Computed values

Formula & Symmetry & System & Functional & Remark & Result \\
\hline
wurtzite AlN & - & (Zn$_{\mathrm{Al}}$ + Zn$_{\mathrm{Al}}$) complex, spin-3/2 center with charge +1, near-Cs symmetry & r2SCAN on HSE06 geometries & - & net spin on all the Al atoms 0.01 electrons; net spin on all the N atoms 2.78 electrons; net spin on all the Zn atoms 0.21 electrons \\
α-Al2O3 & R-3c & Pb on Al's site, charge 0, spin 1/2, about C3 symmetry & DD-PBE0 on HSE06 geometries & - & net spin on all the Al atoms -0.01 electrons; net spin on all the O atoms 0.66 electrons; net spin on all the Pb atoms 0.35 electrons \\
zircon-type HfSiO$_4$ & - & (Al$_{\mathrm{Si}}$ + B$_{\mathrm{Si}}$) complex, spin-1/2 center with charge -1, near-Cs symmetry & DD-PBE0 on HSE06 geometries & - & net spin on all the Al atoms 0.00 electrons; net spin on all the B atoms -0.01 electrons; net spin on all the Hf atoms -0.02 electrons; net spin on all the O atoms 1.03 electrons; net spin on all the Si atoms 0.00 electrons \\
HfO$_2$ & Pca2$_1$, no. 29 & (Al$_{\mathrm{Hf}}$ + Sc$_{\mathrm{Hf}}$) complex, charge state -1, total spin 1/2, approximate point group C1 & DD-PBE0 on HSE06 geometries & this charge is never the stable one; the electron may be partly the host's own & net spin on all the Al atoms -0.01 electrons; net spin on all the Hf atoms -0.01 electrons; net spin on all the O atoms 1.02 electrons; net spin on all the Sc atoms 0.00 electrons \\